crystal & symmetry & system & method & remark & result & experiment \\
\hline
monoclinic AsAt$_{3}$P$_{2}$Sr$_{6}$ & C2/m & +2% uniaxial strain along [100] & PBEsol & - & volume per atom 35 Å³/atom & - \\
tetragonal GaLaO$_{4}$Sr & I4mm & on the lattice of SrLaAlO4 & TASK & - & m$_{e}$* 0.71 m₀ & - \\
orthorhombic MoNbS$_{4}$ & Pmmn & - & rVV10 & - & frequency of the lowest Γ-point optical mode (negative values denote imaginary frequencies) 23.48 1/cm & - \\
hexagonal Ge$_{2}$Nb$_{3}$SiTi$_{3}$ & P$\bar{6}$2m & - & SevenNet-0 (machine-learned potential) & - & heat of formation -0.6 eV/atom & - \\
delafossite AgAlO$_{2}$ & R$\bar{3}$m & -2.4% uniaxial strain along [1-100], other dimensions held & r2SCAN & - & E$_{strained}$ − E$_{unstrained}$ 7.006 meV per atom; axial stress under uniaxial loading (tensile positive) -8.360 GPa & - \\
monoclinic Pb$_{3}$SnTe$_{4}$ & C2/m & +1% biaxial strain in the (001) plane & r2SCAN & - & calculated lowest direct band-gap energy E$_{dir}$ 0.802 eV & - \\
rhombohedral Cd$_{4}$Hg$_{3}$Se$_{3}$Te$_{4}$ & R3m & - & r2SCAN & - & volume per atom 33 Å³/atom & - \\
A-site-ordered perovskite Cu$_{3}$O$_{12}$V$_{4}$Y & - & - & r2SCAN & - & K$_{0}$ 240 GPa & - \\
monoclinic BiO$_{7}$SbTe$_{2}$ & C2/m & - & HSE06 & - & volume per atom 17 Å³/atom & - \\
orthorhombic Ca$_{3}$PbSe$_{4}$ & Imma & - & TM & - & m$_{h}$* (harmonic average over directions) 0.214 m₀ & - \\
hexagonal Ba$_{2}$NiPdSb$_{2}$ & P$\bar{6}$m2 & -1.2% biaxial strain in the (0001) plane & HSE06 & doubtful: the cells may be in different spin or electronic states, so their differences needn't come from the stated change & total magnetic moment per atom 0.0 μB/atom & - \\
monoclinic PbPdS$_{4}$ & P2/m & - & rev-vdW-DF2 & - & mean bond length between the Pb site and its 6 nearest neighbours 2.750 angstrom & - \\
tetragonal AlMn$_{5}$Si$_{2}$ & I4/mmm & - & MACE-MPA-0 (machine-learned potential) & - & G$_{Hill}$ 74.34 GPa; VRH Young's modulus 189.9 GPa; c$_{11}$ 267.8 GPa; c$_{12}$ 42.72 GPa; c$_{13}$ 114.3 GPa; c$_{33}$ 203.0 GPa & - \\
triclinic As$_{3}$Be$_{2}$GePSn & P1 & - & HSE06 & - & volume per atom 20 Å³/atom & - \\
Ta2Pt2SiGe & Pm & - & PBEsol & - & average DOS within approximately ±0.2 eV of the Fermi level 0.356 states/eV per atom & - \\
Mn2Mo & P63/mmc & - & PBEsol & - & heat of formation -0.1 eV/atom & - \\
tetragonal Bi$_{2}$O$_{2}$Te & I4/mmm & +1% uniaxial strain along [110], other dimensions held & HSE06 & - & mean nearest-neighbour distance 2.555 angstrom; shortest center-to-vertex distance in the O coordination polyhedron 2.337 angstrom; longest O bond length in the first coordination shell 2.337 angstrom & - \\
tetragonal Au$_{4}$Ge$_{3}$La & P4/mmm & - & HSE06 & - & volume per atom 20 Å³/atom & - \\
monoclinic CdHg$_{3}$S$_{2}$Te$_{3}$Zn & Pm & - & MACE-MPA-0 (machine-learned potential) & - & volume per atom 31 Å³/atom & - \\
hexagonal InNi$_{3}$Sn$_{2}$ & P6/mmm & - & PBEsol & - & c$_{33}$ 246.7 GPa; c$_{44}$ 57.13 GPa; ν (Hill average) 0.300; speed of sound (longitudinal, polycrystalline) 4.854 km/s; transverse acoustic velocity v$_{T}$ in polycrystalline form 2.596 km/s; elastic Debye temperature θ$_{D}$ 337.1 K & - \\
monoclinic C$_{28}$H$_{20}$N$_{2}$O$_{4}$ & C2/c & - & HSE06+D3(BJ) & - & calculated lowest direct band-gap energy E$_{dir}$ 1.910 eV & - \\
K4InBrCl4 & Cm & - & r2SCAN & - & shortest center-to-vertex distance in the In coordination polyhedron 3.171 angstrom; longest In bond length in the first coordination shell 3.260 angstrom & - \\
cubic GeZr & F$\bar{4}$3m & - & HSE06 & - & calculated E$_{g}$ 0.5 eV & GeZr (Pnma): band gap 0 eV (metallic, no gap) \\
rhombohedral As$_{2}$PbSn & R3m & on the lattice of SnSbAs2 & rVV10 & - & mean nearest-neighbour distance 2.907 angstrom; mean bond length between the Pb site and its 3 nearest neighbours 2.983 angstrom & - \\